DFT results

Formula, Method, Remark, Result
pseudomorphic Pd on Ag(111), r²SCAN+rVV10, this method missed its lab check on wetting, binding energy per atom of the first monolayer against free atoms (positive if bound) 4.26 eV; energy per atom to bury the first monolayer under the substrate's top layer -0.32 eV
epitaxial V strained to the in-plane lattice of W(110), rev-vdW-DF2, the same calculation in r2SCAN+rVV10 missed its lab check on wetting; the program warned about an electronic state, binding energy per atom of the first monolayer against free atoms (positive if bound) 5.88 eV
pseudomorphic V on Mo(100), rev-vdW-DF2, the same calculation in r2SCAN+rVV10 missed its lab check on wetting; the program warned about an electronic state, binding energy per atom of the first monolayer against free atoms (positive if bound) 5.99 eV
coherently strained Pt film on bare MgO(100), PBEsol, the same calculation in r2SCAN+rVV10 missed its lab check on wetting; the program warned about an electronic state, binding energy per atom of the first monolayer against free atoms (positive if bound) 4.15 eV